Computed values

tetragonal Bi<sub>2</sub>O<sub>2</sub>S in I4/mmm, No. 139; SevenNet-0 (machine-learned potential); volume: 18.1 Å³/atom
B2 ErZn in Pm-3m, No. 221, uniaxial strain ∥ [110]: -2%; PET-OMat-S (machine-learned potential); volume: 21.9 Å³/atom
cubic BiAlO<sub>3</sub>; HSE06@PBE; theoretical band gap: 3.02 eV
cubic Zn<sub>4</sub>Se<sub>3</sub>S in Pm-3m, No. 221; GGA-PBE; Poisson's ratio (Hill average): 0.299; longitudinal speed of sound in a polycrystal: 4.526 km/s; transverse speed of sound in a polycrystal: 2.424 km/s; elastic Debye temperature: 303.6 K